LAK on r2SCAN geometries run on amorphous In2O3, In atom (bonded to 6 O at 2.10 to 2.31 Å), defect-free, quenched sample 4 (remark: such values missed their lab check, which had only other elements; a learned potential made the glass) finished: quadrupole coupling C_Q of ¹¹⁵In = 168 MHz